Simulation summary

diamond cubic Si (space group Fd-3m), Zn on Si's site next to interstitial F, charge +1, spin 1, about Cs symmetry, nucleus: F with 1 Si at 1.64 Å and 1 Zn at 2.09 Å, part of the defect, 3.1 Å from the atom with the most spin by HSE06 (remark: the ground state is unsure; not fully relaxed; sensitive to the k-mesh; in a test radical the isotropic part was over 25% off the all-electron value) → principal value of A(¹⁹F) with the smallest magnitude -3.75 MHz, ¹⁹F hyperfine A-tensor eigenvalue with the second-largest absolute value -7.42 MHz, largest-magnitude principal value of the ¹⁹F hyperfine tensor -16.4 MHz, core-electron contribution A_1c to the ¹⁹F Fermi contact term -7.41 MHz